Computed values

Crystal	Symmetry	System	Functional	Remark	Result
YMnGe	P4/nmm	-	MACE-MPA-0 (machine-learned potential)	-	arithmetic mean of the Voigt and Reuss shear moduli 41.23 GPa; Young's modulus (Voigt–Reuss–Hill average) 103.3 GPa; C11 117.5 GPa; C12 56.56 GPa; C13 48.08 GPa; C33 93.47 GPa
Ag4InBi intermetallic	F-43m, no. 216	point defect In_Bi⁰, 24-atom simulation cell	PBEsol	-	theoretical E_gap (HOMO-LUMO) 0.000 eV
CrCo3	-	(0001) film, about 8 Å thick	r2SCAN	doubtful: the cells may be in different spin or electronic states, so their differences needn't come from the stated change	net magnetic moment μ 0.9 Bohr magnetons per atom
HfSnS2Te2	P3m1, no. 156	point defect V_Sn⁰ (next to 6 S), 36-atom simulation cell	rev-vdW-DF2	-	average DOS within approximately ±0.4 eV of the Fermi level 0.616 states/eV per atom
RuN2	Pnnm	V substituting for Ru, 1 in 8	r2SCAN	-	average DOS within approximately ±0.4 eV of the Fermi level 0.508 states/eV per atom; spin polarization around the Fermi energy 7.56 %; cell spin magnetic moment 1.386 Bohr magnetons; highest spin moment of any atom 1.199 Bohr magnetons
PbCd4Te5 (lead cadmium telluride)	Imm2, no. 44	(100) slab, 6.9-Å-thick slab	r2SCAN	-	IP 5.2 eV
TaCo4Ag intermetallic	F-43m, no. 216	point defect Au_Ag, 1-in-4 replacement	PBEsol	-	length of lattice vector a 6.631 Å; average nearest-neighbor distance at the 16-coordinate dopant site 2.779 Å; ΔV_atom/V_atom 0.069 %
ordered Cs0.8K0.2H (11-20)	R-3m, no. 166	4.3-Å-thick slab	LDA	doubtful: the pseudopotential, basis or grid may have caused an error	theoretical lowest direct band-gap energy E_dir 2.927 eV
InB4Sb5	Cm	-	r2SCAN	-	average DOS within approximately ±0.4 eV of the Fermi level 0.134 states/eV per atom
Fe2CoAl intermetallic	F-43m, no. 216	(110) slab, 9.9-Å-thick slab	HSE06	-	average DOS within approximately ±0.2 eV of the Fermi level 0.275 states/eV per atom; spin polarization around the Fermi energy 6.61 %; highest spin moment of any atom 3.110 Bohr magnetons
RbAuSeS2	C2/c	(100) surface, 9.1 Å film	MVS	doubtful: the cells may differ in a second way, such as a distortion that only some of them made, so their differences needn't come from the stated change	EA 3.0 eV
InGa2P3 (indium gallium phosphide)	P2, no. 3	point defect O_i⁰, relative to the pure elements, supercell of 24 atoms	r2SCAN+rVV10	-	E_form -1.5 eV
V3Zn2N (vanadium zinc nitride)	P4132, no. 213	point defect Zn_V⁰, 24-atom simulation cell	r2SCAN	-	largest displacement of a host atom 0.128 Å
ordered Mg0.25Zn0.75S (010)	Cm, no. 8	3.8-Å-thick slab	r2SCAN	-	surface energy γ 0.4 J m⁻²
RhZn7	Fm-3m	-	OFR2	-	average DOS within approximately ±0.4 eV of the Fermi level 0.341 states/eV per atom
La6AlSb2 (lanthanum aluminum antimonide)	-	thin (10-10)-oriented layer, with a thickness of about 7 Å, orientation given in the ordered crystal's own axes	r2SCAN	-	E_vac − EF 2.6 eV
1T-platinum(IV) sulfide	P-3m1, no. 164	point defect Li_Pt, 1-in-9 replacement	HLE17	doubtful: the moment doesn't fit the electron count, so bands are partly filled on this k-mesh	cell spin magnetic moment 2.481 Bohr magnetons; highest spin moment of any atom 0.271 Bohr magnetons
Co3LiGa2 intermetallic	P4/mmm, no. 123	-	r2SCAN	doubtful	net magnetic moment μ 0.3 Bohr magnetons per atom
InGa5N5Sb	P3m1, no. 156	point defect P_N (site 3 of 5), 1-in-15 replacement	HSE06	-	substitution energy 0.9 eV
Ti4VN4 (titanium vanadium nitride)	I4/m, no. 87	-	r2SCAN	-	atomic volume 10 Å3/atom
TiPo (10-10)	P63/mmc, no. 194	6.5-Å-thick slab	r2SCAN	-	average DOS within approximately ±0.2 eV of the Fermi level 0.894 states/eV per atom
moncheite (platinum ditelluride)	-	point defect Sb_Te, 1-in-18 replacement	PBEsol+SOC	-	average DOS within approximately ±0.4 eV of the Fermi level 0.399 states/eV per atom
PtPd4Se8 (platinum palladium selenide)	R-3m, no. 166	-	MACE-MPA-0 (machine-learned potential)	-	formation energy from the elements -0.2 eV atom⁻¹
RuIn2 intermetallic	P4/mmm, no. 123	-	PBEsol	-	average DOS within approximately ±0.4 eV of the Fermi level 0.474 states/eV per atom